First-principles data

| Crystal | Space group | System | Functional | Remark | Defect formation energy [eV] |
|---|---|---|---|---|---|
| monoclinic ordered Sn₀.₂Ge₀.₈ | C2/m, No. 12 | neutral Ge vacancy (V_{Ge}) (site 3 of 4), 30-atom cell, Sn-rich | HSE06 | doubtful: it includes the strain energy of another functional's geometry | 2.61 |
| rhombohedral Sn₃Ge₂SiN₈ | R3m, No. 160 | neutral Ge vacancy (V_{Ge}) (6-fold site), 56-atom cell, from the pure elements | PBEsol | - | 5.88 |
| monoclinic Na₂MnZrSe₄ | P2/m, No. 10 | neutral Zr on the Mn site (Zr_{Mn}), 32-atom cell, from the pure elements | PET-OMat-S (machine-learned potential) | not the ground state | -2.10 |
| tetragonal Li₂HgBr₄ | I4̄2m, No. 121 | neutral Hg on the Li site (Hg_{Li}), 35-atom cell, from the pure elements | MACE-MPA-0 (machine-learned potential) | - | 2.86 |
| tetragonal CaCo₂SiP | I4mm, No. 107 | neutral Co on the Si site (Co_{Si}), 25-atom cell, from the pure elements | TM | doubtful: it includes the strain energy of another functional's geometry | 2.56 |
| tetragonal Mg₃Y₂ | P4/mmm, No. 123 | neutral Mg vacancy (V_{Mg}) (site 4 of 4), 40-atom cell, Y-rich | PBEsol | - | 1.53 |
| orthorhombic Be₂Hg₂STe₃ | Pmm2, No. 25 | neutral S vacancy (V_{S}), 32-atom cell, from the pure elements | r²SCAN+D4 | doubtful: it includes the strain energy of another functional's geometry | 1.68 |
| trigonal HgZn₂Se₂Te | P3m1, No. 156 | neutral Se on the Hg site (Se_{Hg}), 24-atom cell, from the pure elements | vdW-DF-C09 | doubtful: it includes the strain energy of another functional's geometry | 1.71 |
| trigonal Cd₂ZnS₂Te | P3m1, No. 156 | neutral Cd vacancy (V_{Cd}) (site 1 of 4), 36-atom cell, from the pure elements | PBEsol | - | 3.33 |
| trigonal AlB₇P₆As₂ | P3m1, No. 156 | neutral P vacancy (V_{P}) (site 3 of 6), 48-atom cell, from the pure elements | r2SCAN | - | 5.64 |
| Ca2Zn2As3 | P-1 | neutral Ca vacancy (10-fold site), 28-atom cell, from the pure elements | PBEsol | - | 3.77 |
| tetragonal LaRu₂GeSi | I4mm, No. 107 | neutral Ge on the Si site (Ge_{Si}), 25-atom cell, from the pure elements | r2SCAN | - | 0.53 |
| tetragonal Pd₇ZnAs₂Te₂ | I4/mmm, No. 139 | neutral Pd vacancy (V_{Pd}) (10-fold site), 24-atom cell, from the pure elements | r²SCAN+rVV10 | - | 1.66 |
| MoSiC2 | P1 | neutral Si-on-Mo antisite (site 1 of 3), 24-atom cell, from the pure elements | r2SCAN | - | 0.47 |
| TlGeSbBr6 | P312 | neutral Li interstitial, 27-atom cell, from the pure elements | LDA | doubtful | -1.23 |
| orthorhombic ordered MoS₁.₅Te₀.₅ | Pmc2₁, No. 26 | neutral S vacancy (V_{S}) (site 3 of 3), 24-atom cell, from the pure elements | r²SCAN+rVV10 | - | 3.36 |